cubic InAs(110)/tetragonal InGaSb2(100) [zincblende (110)] interface
functional: r2SCAN+rVV10
reversible work per unit area to separate the interface into two free surfaces: 1.27 J/m^2
closest atomic contact across the interface: 2.48 Å
interface dipole: 0.03 eV

Al/a-ZrO2 stack
functional: DFT-r2SCAN
remark: a learned potential made the glass; this method failed a lab check: effective work function on HfO₂
effective work function (EWF): 3.622 eV

LaScO3/KNbO3 on a (001) KNbO3 substrate
functional: a dielectric-dependent hybrid with spin–orbit coupling
valence-band offset (first layer minus the second layer): -0.103 eV
calculated band gap E_g of the first layer: 6.197 eV
calculated band gap E_g of the second layer: 2.889 eV

RuAl(110) bonded to fluorite-type BaF2(111)
functional: r2SCAN+rVV10
remark: this method failed a lab check: a work of adhesion's change between two substrates
reversible work per unit area to separate the interface into two free surfaces: 0.57 J/m^2
work of adhesion (capped at twice the metal surface energy): 0.57 J/m^2
wetting angle: 142 deg